[r2SCAN+U+rVV10] monoclinic I6 In1 Ti2 [C2]: saturation magnetization = 0.10 T
[DFT-r2SCAN] monoclinic As1 Cd1 Ge1 P1 [Cc]: electron band mass = 0.07 m0
[r2SCAN+U] tetragonal Ni1 O4 Pt1 [I4_1md]: magnitude of the spin contribution to the nickel magnetic moment in the presence of SOC = 1.32 Bohr magnetons, magnitude of the spin contribution to the platinum magnetic moment in the presence of SOC = 0.26 Bohr magnetons, net spin magnetic moment including spin–orbit interaction = 2.15 μB per formula unit
[DFT-r2SCAN] monoclinic Mg1 Rh1 Si2 Y1 [C2/m]: dNN(Rh–Si) = 2.40 Å, smallest silicon–silicon separation d_min = 2.40 Å, dNN(Mg–Si) = 2.79 Å, dNN(Y–Si) = 2.86 Å
[DFT-r2SCAN] Hf2NbRh [P4/mmm]: magnitude of the Nb quadrupole coupling constant = 49.2 MHz, max. NQR freq. (Nb) = 8.21 MHz, EFG Vzz (Rh) = 9.00 ×10²¹ V/m², ηQ(Rh) = 0.00
[DFT-r2SCAN] KBrF6 [R-3m]: E_above_hull = 0.0 meV atom⁻¹, E_coh = 2.49 eV per atom, ρ_calc = 3.20 g/cm^3
[DFT-r2SCAN] tetragonal Au2 K1 O4 [I4_1/a]: mean atoms-in-molecules (AIM) basin volume for K = 18.8 Å^3, mean atoms-in-molecules (AIM) basin volume for Au = 17.1 Å^3, mean atoms-in-molecules (AIM) basin volume for O = 13.6 Å^3
[r2SCAN+rVV10] Ba6Bi2NF [Fm-3m]: bare intraband plasma frequency ħω_p = 3.32 eV, lowest plasmon energy = 1.46 eV, width of the transparency window above the plasmon = 0.00 eV, percentage of solar radiation absorbed by an opaque slab = 61 %, luminous transmittance of a 10 nm thick film = 61 %, avg. Im ε_inter for λ from 800 to 2500 nm = 8.2
[DFT-r2SCAN] tetragonal Al1 Pt2 Si1 [P4mm]: platinum 5d occupation number per atom = 9.0, mean energy of the filled platinum 5d states measured from the Fermi level = -3.95 eV, aluminum 3p occupation number per atom = 2.1, mean energy of the filled aluminum 3p states measured from the Fermi level = -4.62 eV, silicon 3p occupation number per atom = 2.7, mean energy of the filled silicon 3p states measured from the Fermi level = -4.75 eV
[DFT-r2SCAN] orthorhombic Ga1 La4 N1 Zn1 [Cmcm]: shear modulus = 25.3 GPa, Young modulus = 66.2 GPa, Poisson's ratio (μ) = 0.31, ρ_calc = 6.01 g/cm^3, inverse volume compressibility = 56.9 GPa, universal anisotropy = 0.67
[DFT-r2SCAN] orthorhombic Hf3 Ru4 Sc1 [Pmmm]: imaginary part of the interband dielectric function at 0.5 eV = 16, imaginary part of the interband dielectric function at 0.75 eV = 11, imaginary part of the interband dielectric function at 1 eV = 6.8, imaginary part of the interband dielectric function at 1.25 eV = 12, imaginary part of the interband dielectric function at 1.5 eV = 22, imaginary part of the interband dielectric function at 2 eV = 23
[DFT-r2SCAN] monoclinic Cd2 Cs3 Cu1 F9 [C2/m]: E_above_hull = 20 meV atom⁻¹, E_coh = 3.65 eV per atom, ρ_calc = 5.65 g/cm^3
[r2SCAN+U shifted to the HSE06 gap] orthorhombic Nb1 O4 V1 [Cmm2]: index of refraction for a-polarized light (589 nm) = 2.73, b-axis refractive index at 589 nm = 2.32, index of refraction for c-polarized light (589 nm) = 2.58
[r2SCAN+rVV10] cubic Rb3 Ta1 Te4 [I-43m]: energy spacing of the two uppermost valence bands = 0.00 eV
[r2SCAN shifted to the HSE06 gap] orthorhombic I1 In1 O8 Sc2 [Cmmm]: n∞ = 1.96, clamped-ion dielectric permittivity ε(∞) = 3.82, RI at 589 nm = 1.99, Δn (long-wavelength limit) = 0.128, birefringence at 589 nm = 0.134, Abbe number = 34
[DFT-r2SCAN] hexagonal Ba4 F6 O1 [P6_3mc]: DOS effective mass md* of the conduction band = 0.76 m0, effective density of states at the conduction band edge at 300 K = 1.7e+19 per cm³, energy of the next conduction band above the lowest one = 0.86 eV, valence-band hole effective mass = 26 m0, hole density-of-states effective mass = 27 m0, VB effective density of states at 300 K = 3.5e+21 per cm³
[DFT-r2SCAN] orthorhombic Mg1 Ru1 Si1 [Pnma]: elastic modulus c11 = 225 GPa, elastic modulus c12 = 77.0 GPa, elastic modulus c13 = 93.7 GPa, elastic modulus c22 = 235 GPa, elastic modulus c23 = 139 GPa, elastic modulus c33 = 233 GPa
[DFT-r2SCAN] trigonal Bi2 Pd6 Sb1 Sr3 [P-3m1]: dNN(Pd–Sb) = 2.65 Å, dNN(Pd–Bi) = 2.75 Å, dNN(Sr–Pd) = 3.11 Å
[DFT-r2SCAN] hexagonal Ge3 O9 Ra1 Ti1 [P-6c2]: EFG Vzz (Ge) = 7.67 ×10²¹ V/m², ηQ(Ge) = 0.62, magnitude of the Ge quadrupole coupling constant = 36.4 MHz, max. NQR freq. (Ge) = 5.87 MHz
[r2SCAN+rVV10] C4H16N2O10 [P-1]: hole mass along the a-axis = 13 m0
[DFT-r2SCAN] tetragonal Cr1 Fe3 Pd12 [P4/mmm]: magnetic moment on the chromium atom = -3.46 Bohr magnetons
[DFT-r2SCAN] orthorhombic Al1 Au2 Zn3 [Cmcm]: reflectance at 450 nm = 56 %, reflectance at 550 nm = 54 %, reflectance at 633 nm = 53 %, reflectance at 650 nm = 54 %
[r2SCAN+rVV10] orthorhombic Cu1 La1 S1 Se2 Sr1 [Cmcm]: K/G = 1.97, longitudinal elastic wave velocity (vl) = 4.12 km/s, transverse wave speed cT = 2.26 km/s, average sound velocity = 2.52 km/s, Debye temperature θD = 258 K, minimum lattice contribution to the thermal conductivity = 0.57 W/m-K
[r2SCAN+rVV10] tetragonal Bi1 Sn1 Zr1 [P4/nmm]: reflectance at 450 nm = 52 %, reflectance at 550 nm = 50 %, reflectance at 633 nm = 50 %, reflectance at 650 nm = 49 %